Calculated properties

Within DFT-r2SCAN, a (110) slab of tetragonal Ni3CoSc4 [#123] (11.0 Å thin film) is found to have a magnetic moment of 0.1 μB per atom.
Within DFT-r2SCAN, a F atom occupying a C lattice site in cubic Al2Ta3C [#213] (on 1 of 4 sublattice sites) is found to have an a of 7.078 Å, an average distance from the dopant site to its 6 nearest neighbors of 2.309 Å and a relative variation of the volume per atom of 0.805 %.
A thin film exposing the (110) face of ZnPd2Sc3 (t ≈ 9 Å, outermost Pd atoms replaced with Au) was studied in DFT-r2SCAN, where its work function Φ equals 3.8 eV.
HfTiS4 [C2/m] was studied in r2SCAN+D3(BJ), where its heat of formation equals -1.7 eV/atom.